First-principles data

According to r2SCAN meta-GGA, LaRu4Sb12 (Im-3) has a mean net atomic charge of La from Bader analysis of 1.59 e, a mean net atomic charge of Ru from Bader analysis of -0.54 e and a mean net atomic charge of Sb from Bader analysis of 0.05 e.
At the r²SCAN+rVV10 level, CdGaICl4 (C2/m) shows a mean net atomic charge of Cd from Bader analysis of 1.05 e, a mean net atomic charge of Ga from Bader analysis of 1.64 e, a mean net atomic charge of I from Bader analysis of -0.38 e and a mean net atomic charge of Cl from Bader analysis of -0.58 e.
According to r2SCAN meta-GGA, PdPt6Cu5 (P2/m) has a mean net atomic charge of Pd from Bader analysis of 0.08 e, a mean net atomic charge of Pt from Bader analysis of -0.36 e and a mean net atomic charge of Cu from Bader analysis of 0.42 e.
According to r2SCAN meta-GGA, K2NiIO6 (C2/m) has a mean net atomic charge of K from Bader analysis of 0.89 e, a mean net atomic charge of Ni from Bader analysis of 1.35 e, a mean net atomic charge of I from Bader analysis of 3.49 e and a mean net atomic charge of O from Bader analysis of -1.11 e.
At the r2SCAN meta-GGA level, CaCuAlGe2 (I-4m2) shows a mean net atomic charge of Ca from Bader analysis of 1.40 e, a mean net atomic charge of Cu from Bader analysis of -0.19 e, a mean net atomic charge of Al from Bader analysis of 1.75 e and a mean net atomic charge of Ge from Bader analysis of -1.48 e.
At the r2SCAN meta-GGA level, HfCo6P4 (P-6m2) shows a mean net atomic charge of Hf from Bader analysis of 1.83 e, a mean net atomic charge of Co from Bader analysis of 0.13 e and a mean net atomic charge of P from Bader analysis of -0.65 e.
At the r²SCAN+U level, Ni6(P3O10)(P2O7)2 (P2_1/m) shows a mean net atomic charge of Ni from Bader analysis of 1.48 e, a mean net atomic charge of P from Bader analysis of 3.89 e and a mean net atomic charge of O from Bader analysis of -1.50 e.
At the r2SCAN meta-GGA level, Ta4AlB (P4/mcc) shows a mean net atomic charge of Ta from Bader analysis of 0.47 e and a mean net atomic charge of B from Bader analysis of -1.56 e.
According to r2SCAN meta-GGA, LaAgO3 (Pbcm) has a mean net atomic charge of Ag from Bader analysis of 1.13 e, a mean net atomic charge of La from Bader analysis of 2.19 e and a mean net atomic charge of O from Bader analysis of -1.11 e.
At the r²SCAN+rVV10 level, C12H4F4I2N2 (P-1) shows a mean net atomic charge of C from Bader analysis of 0.36 e, a mean net atomic charge of H from Bader analysis of 0.10 e, a mean net atomic charge of N from Bader analysis of -1.28 e, a mean net atomic charge of I from Bader analysis of 0.29 e and a mean net atomic charge of F from Bader analysis of -0.68 e.
At the r2SCAN meta-GGA level, Hf2Co2Sn (Cmmm) shows a mean net atomic charge of Hf from Bader analysis of 1.44 e, a mean net atomic charge of Co from Bader analysis of -1.13 e and a mean net atomic charge of Sn from Bader analysis of -0.63 e.
At the r²SCAN+rVV10 level, C10H20CuN2O6 (P21/c) shows a mean net atomic charge of N from Bader analysis of -1.13 e, a mean net atomic charge of H from Bader analysis of 0.17 e, a mean net atomic charge of Cu from Bader analysis of 1.17 e, a mean net atomic charge of C from Bader analysis of 0.51 e and a mean net atomic charge of O from Bader analysis of -1.24 e.
At the r2SCAN meta-GGA level, CsCoOsP2 (I-4m2) shows a mean net atomic charge of Cs from Bader analysis of 0.75 e, a mean net atomic charge of Co from Bader analysis of 0.24 e, a mean net atomic charge of Os from Bader analysis of -0.14 e and a mean net atomic charge of P from Bader analysis of -0.42 e.
At the r2SCAN meta-GGA level, SrAu3Zn2 (Cmcm) shows a mean net atomic charge of Sr from Bader analysis of 1.48 e, a mean net atomic charge of Au from Bader analysis of -0.77 e and a mean net atomic charge of Zn from Bader analysis of 0.41 e.
At the r2SCAN meta-GGA level, Na3PaGe2S6 (C2/m) shows a mean net atomic charge of Na from Bader analysis of 0.86 e, a mean net atomic charge of Pa from Bader analysis of 2.32 e, a mean net atomic charge of Ge from Bader analysis of 0.94 e and a mean net atomic charge of S from Bader analysis of -1.13 e.
At the r2SCAN meta-GGA level, BiIn2MoO8 (Cmmm) shows a mean net atomic charge of Bi from Bader analysis of 2.32 e, a mean net atomic charge of In from Bader analysis of 2.03 e, a mean net atomic charge of Mo from Bader analysis of 2.86 e and a mean net atomic charge of O from Bader analysis of -1.16 e.
At the r²SCAN+rVV10 level, Ba2OIF (Cmme) shows a mean net atomic charge of Ba from Bader analysis of 1.53 e, a mean net atomic charge of O from Bader analysis of -1.41 e, a mean net atomic charge of I from Bader analysis of -0.80 e and a mean net atomic charge of F from Bader analysis of -0.86 e.
At the r²SCAN+rVV10 level, C10H8BCl2N2 (P-1) shows a mean net atomic charge of C from Bader analysis of 0.17 e, a mean net atomic charge of H from Bader analysis of 0.09 e, a mean net atomic charge of B from Bader analysis of 2.17 e, a mean net atomic charge of N from Bader analysis of -1.57 e and a mean net atomic charge of Cl from Bader analysis of -0.72 e.
At the r²SCAN+U+rVV10 level, Tl2Hg2NiCl8 (P-1) shows a mean net atomic charge of Tl from Bader analysis of 0.77 e, a mean net atomic charge of Hg from Bader analysis of 0.89 e, a mean net atomic charge of Ni from Bader analysis of 1.15 e and a mean net atomic charge of Cl from Bader analysis of -0.56 e.
According to r²SCAN+rVV10, Rb2PtH2 (I4/mmm) has a mean net atomic charge of Rb from Bader analysis of 0.78 e, a mean net atomic charge of Pt from Bader analysis of -0.76 e and a mean net atomic charge of H from Bader analysis of -0.40 e.
According to r2SCAN meta-GGA, Y2RuPt3Al4 (P-4m2) has a mean net atomic charge of Y from Bader analysis of 1.83 e, a mean net atomic charge of Ru from Bader analysis of -1.85 e, a mean net atomic charge of Pt from Bader analysis of -3.11 e and a mean net atomic charge of Al from Bader analysis of 1.88 e.
At the r²SCAN+U level, PbFe3(CO3)4 (C2) shows a mean net atomic charge of Pb from Bader analysis of 1.54 e, a mean net atomic charge of Fe from Bader analysis of 1.57 e, a mean net atomic charge of C from Bader analysis of 2.37 e and a mean net atomic charge of O from Bader analysis of -1.31 e.
According to r2SCAN meta-GGA, Ba2CaIn2O6 (I4/mmm) has a mean net atomic charge of Ba from Bader analysis of 1.53 e, a mean net atomic charge of Ca from Bader analysis of 1.62 e, a mean net atomic charge of In from Bader analysis of 1.85 e and a mean net atomic charge of O from Bader analysis of -1.40 e.
According to r2SCAN meta-GGA, LaAg4Zn (F-43m) has a mean net atomic charge of La from Bader analysis of 1.53 e, a mean net atomic charge of Ag from Bader analysis of -0.34 e and a mean net atomic charge of Zn from Bader analysis of -0.15 e.